formula & symmetry & case & functional & remark & average DOS within approximately ±0.4 eV of the Fermi level [states/eV per atom] \\
\hline
C4N5Se3 & P-1 & -1% biaxial strain in the (001) plane & LDA & doubtful: the average over energy may be far from the value at the Fermi level itself, and can even change the other way & 0.187 \\
ZrTiPd2Si2 & I-4 & - & r²SCAN+rVV10 & - & 0.715 \\
FeSbO4 & I4_1md, tetragonal & nonmagnetic calculation & LDA & - & 0.605 \\
C6H8P8S8 & C2/m, monoclinic & under 3 GPa pressure & r²SCAN+D3(BJ) & - & 0.163 \\